Calculated properties

Ba3NbFe2O9 (barium niobium iron oxide) (P-3m1), Rh_Fe center, 1 in 4 / mBEEF (remark: doubtful: it includes the strain energy of another functional's geometry) / energy of substitution: 1.15 eV
akimotoite (magnesium metasilicate), Re_Mg center, 1 in 14 / MACE-MPA-0 (machine-learned potential) / energy of substitution: 7.71 eV
Si4CGe3 (P3m1), B substituting for C, 1 in 4 / HSE06 / energy of substitution: -1.29 eV
RbBrCl2 (R-3m), Te_Br center, 1 in 12 / r2SCAN / energy of substitution: 0.88 eV
Ta-W-Ir compound Ta4W3Ir (Pmmm), Ti_Ta center (next to 2 Ir and 6 W), 1 in 16 / r2SCAN / energy of substitution: -0.08 eV
Ag-Cu-In compound Ag4CuIn (P4/mmm), Mg_Ag center (13-fold site), 1 in 16 / SevenNet-l3i5 (machine-learned potential) / energy of substitution: -0.75 eV
Hf3ZrBi2As2 (hafnium zirconium bismuth arsenide) (P3m1), Pb_As center (next to 6 Hf), 1 in 8 / PET-OMAD-S (machine-learned potential) / energy of substitution: 2.52 eV
Mg-Sc-Ni compound Mg2Sc3Ni3 (P63/mcm), Co_Ni center, 1 in 12 / PBEsol / energy of substitution: 0.51 eV
BaPb2C2O6F2 (R-3m), In substituting for Pb, 1 in 8 / rVV10 / energy of substitution: 1.16 eV
wolframite-type scandium orthoniobate, Hf_Sc center, 1 in 4 / BLYP (remark: doubtful: it includes the strain energy of another functional's geometry) / energy of substitution: 1.07 eV
Pt3Se4 (platinum selenide) (I41/amd), Cu_Pt center (6-fold site), 1 in 12 / PBEsol / energy of substitution: 0.63 eV
β-chromium heminitride (P-31m), In_Cr center, 1 in 18 / PET-OMat-S (machine-learned potential) / energy of substitution: 3.01 eV
orthorhombic CZSiS, Sn_Cu center, 1 in 8 / PBEsol / energy of substitution: 2.56 eV
Mg3Ag4Al (I4/mmm), Ca substituting for Mg (14-fold site), 1 in 15 / HSE06 / energy of substitution: 0.46 eV
L12 TiPt3 (Pm-3m), Mo_Pt center, 1 in 24 / HSE06 (remark: doubtful) / energy of substitution: 1.18 eV
ZrNbRuC (P-6m2), Ti substituting for Nb, 1 in 8 / PET-OMAD-S (machine-learned potential) / energy of substitution: -0.39 eV